First-principles data

formula	space group	method	result
monoclinic Ga<sub>3</sub>Cu<sub>2</sub>Mg<sub>4</sub>	C2/m, no. 12	r2SCAN	Bader partial charge averaged over Mg sites 1.48 e; Bader partial charge averaged over Cu sites -1.29 e; Bader partial charge averaged over Ga sites -1.12 e
Na4LaNp3Se8	R-3m	r²SCAN+rVV10	Bader partial charge averaged over Na sites 0.86 e; Bader partial charge averaged over La sites 1.82 e; Bader partial charge averaged over Np sites 1.79 e; Bader partial charge averaged over Se sites -1.33 e
tetragonal CuYbAs<sub>2</sub>	P4/nmm, no. 129	r2SCAN	Bader partial charge averaged over Yb sites 1.50 e; Bader partial charge averaged over Cu sites 0.10 e; Bader partial charge averaged over As sites -0.80 e
trigonal In<sub>3</sub>Pt<sub>2</sub>	P-3m1, no. 164	r2SCAN	Bader partial charge averaged over Pt sites -1.15 e; Bader partial charge averaged over In sites 0.77 e
tetragonal Pd<sub>2</sub>CaAsP	I4/mmm, no. 139	r2SCAN	Bader partial charge averaged over Ca sites 1.46 e; Bader partial charge averaged over Pd sites -0.36 e; Bader partial charge averaged over As sites -0.16 e; Bader partial charge averaged over P sites -0.58 e
Rh3Pt4	Immm	r2SCAN	Bader partial charge averaged over Rh sites 0.21 e; Bader partial charge averaged over Pt sites -0.16 e
rhombohedral Ni<sub>17</sub>Zr<sub>2</sub>	R-3m, no. 166	r2SCAN	Bader partial charge averaged over Zr sites 1.81 e; Bader partial charge averaged over Ni sites -0.21 e
orthorhombic Bi<sub>2</sub>O<sub>5</sub>B	Cmc2<sub>1</sub>, no. 36	r2SCAN	Bader partial charge averaged over Bi sites 2.11 e; Bader partial charge averaged over B sites 2.41 e; Bader partial charge averaged over O sites -1.32 e
orthorhombic InYbCaSe<sub>4</sub>	Pnma, no. 62	r²SCAN+rVV10	Bader partial charge averaged over Ca sites 1.52 e; Bader partial charge averaged over Yb sites 1.79 e; Bader partial charge averaged over In sites 1.14 e; Bader partial charge averaged over Se sites -1.11 e
hexagonal In<sub>3</sub>Sb	P6<sub>3</sub>/mmc, no. 194	r²SCAN+rVV10	Bader partial charge averaged over In sites 0.19 e; Bader partial charge averaged over Sb sites -0.58 e
tetragonal Au<sub>4</sub>Ag<sub>2</sub>Sr	I4/mmm, no. 139	r2SCAN	Bader partial charge averaged over Sr sites 1.47 e; Bader partial charge averaged over Ag sites 0.16 e; Bader partial charge averaged over Au sites -0.45 e
trigonal ZrGaLiCl<sub>6</sub>	P-31c, no. 163	r²SCAN+rVV10	Bader partial charge averaged over Li sites 0.91 e; Bader partial charge averaged over Ga sites 0.81 e; Bader partial charge averaged over Zr sites 2.45 e; Bader partial charge averaged over Cl sites -0.70 e